With HSE06, we obtain for PbZnLi2O4 [I-42m] a computed VBM–CBM gap of 2.39 eV. With HSEsol, we obtain for IrPTe [Pmn21] a computed VBM–CBM gap of 0.91 eV. Calculations on Al4In3P7 [R3m] (on the lattice of In3Al4As7) with PBEsol yield a computed VBM–CBM gap of 1.02 eV. With HSE06, we obtain for AlB2N3 [Imm2] (-1.5% uniaxial strain along [010]) a computed VBM–CBM gap of 4.50 eV.